Computed values

Calculations on AlTaO4 [Cmmm] with hybrid DFT (HSE06) yield a theoretical band gap of 3.56 eV.

Calculations on ScZrAuZn [P4mm] with TM yield a density of states within about 0.2 eV of the Fermi level of 0.971 states/eV per atom and a mean Fermi velocity of 2.384 10⁵ m/s.